DFT results

Within r2SCAN, Ga4In3Zn2 in C2/m is found to have an elastic tensor component C46 of -3.4 GPa. KLaGeSe4 in P21 was studied in r2SCAN+rVV10, where its elastic tensor component C46 equals 0.0 GPa.